LiNbO3-type lithium tantalate, $\mathrm{Rh_{Li}}$
functional: DFT-r2SCAN
nearest-neighbour Rh–O distance, charge state +2: 2.04 angstrom
displacement of Rh from the lattice site in charge state +2: 0.30 angstrom
nearest-neighbour Rh–O distance, charge state 0: 2.24 angstrom
displacement of Rh from the lattice site in charge state 0: 0.24 angstrom
nearest-neighbour Rh–O distance, charge state -2: 2.04 angstrom
displacement of Rh from the lattice site in charge state -2: 0.97 angstrom